First-principles data

crystal & case & functional & remark & ΔE‡ (from the adsorbed state) [eV] & E$_{TS}$ relative to separated reactants [eV] & energy barrier of the reverse surface reaction, from adsorbed products [eV] & overall kinetic barrier for reaction and desorption (largest cumulative climb between any state and a later one) [eV] \\
\hline
α-cristobalite SiO$_2$(101) with 4.9 single Si-OH groups per nm² & reaction O-HfBr3* + NH3 → O-HfBr2(NH2)* + HBr (co-reactant's ligand exchange; following O-H* + HfBr4 → O-HfBr3* + HBr; the grafted Hf is bonded to one O and one OH of the surface), 1.63 nm² slab cell & ωB97M-V//r2SCAN+rVV10 & r2SCAN+rVV10 missed its lab check on barriers & 2.11 & 0.87 & 0.37 & 2.17 \\